Computed values

Formula & Symmetry & Case & Functional & Result \\
\hline
LiScTi2O6 & R3 & - & HSE06 & calculated minimum direct band gap 5.28 eV \\
BaSc3Ru2Ge & I4/mmm & - & r²SCAN & net magnetic moment μ 0.00 μB/atom \\
Li7Ru6O18 & C2/m & - & r²SCAN & mean atomic volume 10.6 Å³ per atom \\
Pd7Al12 & Pm & - & r²SCAN & ΔH_f -0.70 eV atom⁻¹ \\
CsKIn2F6 & Pc & gap: HSE06, wavelength: 589, thickness: 500 & r2SCAN+rVV10 with independent particles and HSE06's gap & difference in optical absorption threshold between polarizations 0.05 eV; α(589 nm) 0.00 per μm; photovoltaic efficiency limit for an absorber thickness of 500 nm 0.0 %; ion-clamped dielectric constant within the independent-particle approximation (IPA) 2.63; Abbe number 25.8 \\
Sr2BiNiO6 & P2_1/c & - & r²SCAN & density 6.98 g cm⁻³; E_compound − E_competing phases 77 meV atom⁻¹; cohesive energy per atom 4.65 eV atom⁻¹ \\
Nb2VTe4 & C2/m & - & r²SCAN & density 7.26 g cm⁻³; E_compound − E_competing phases 9 meV atom⁻¹; cohesive energy per atom 4.38 eV atom⁻¹; total density of states (TDOS) at E_F 0.43 per eV per atom \\
MgZnGaSbN4 & Pc & - & r²SCAN & ε_elec from r2SCAN 5.64 \\